Simulation summary

We ran HSE06 on a neutral vacancy on the Sb sublattice (site 7 of 8) in AlGaIn2Sb4 [No. 6] (supercell size: 32 atoms, reference: pure elements) (remark: doubtful: it includes the strain energy of another functional's geometry) and found that its E_f is 2.66 eV. We ran PET-MAD-S 1.6 (machine-learned potential) on Mg2Cd2HgTe5 [Imm2] and found that its lowest zone-center optical phonon frequency (negative if imaginary) is 19.88 1/cm. We ran r2SCAN on the (100) surface of SrCa2Zn2 [Cmmm] (8.8 Å film) and found that its work function φ is 2.75 eV. We ran PBEsol on Be incorporated on the Ge sublattice in Mn3Ge [No. 194] (25% Be doping) (remark: doubtful: the cells may be in different spin or electronic states, so their differences needn't come from the stated change) and found that its DOS within ~0.4 eV of EF is 1.230 states/eV per atom, its spin polarization around the Fermi energy is 15.30 %, its total spin magnetic moment of the cell is 8.301 μB and its maximum spin magnetic moment on a single atom is 1.524 μB.